Simulation summary

[RPBE] cementite (iron carbide) (#62), [001] axis strained uniaxially by +1%: electronic DOS in a window of about ±0.4 eV centered on the Fermi energy = 0.824 states/eV per atom, spin polarization P close to the Fermi level = -26.71 %, highest spin moment of any atom = 2.027 Bohr magnetons
[vdW-DF-cx] W2Re2S3Se5 (#156): electronic DOS in a window of about ±0.4 eV centered on the Fermi energy = 0.459 states/eV per atom
[DFT-PBE] Ru3PtNi3Ge4 (#156), -2.25% equibiaxial strain in (0001), other strain components zero: electronic DOS in a window of about ±0.4 eV centered on the Fermi energy = 0.670 states/eV per atom
[LAK] W2MoSe9 (#65): electronic DOS in a window of about ±0.4 eV centered on the Fermi energy = 0.696 states/eV per atom